Task: estimate the r2SCAN+rVV10 result for a free-standing (201) film of 8 cation layers cut from antipolar orthorhombic (Pbca) Hf0.5Zr0.5O2 (indexed on a 10.0 × 5.2 × 5.1 Å cell, Hf and Zr in alternate planes, with 6 H2O taken up on each face per 75 Å² cell) (remark: not checked against measurements; some molecules are loosely bound and turn easily; sensitive to the arrangement of H).
Answer: change from the bulk in the spacing between cation layers 7 and 8 (counted from the face with the higher vacuum level) -5.7 %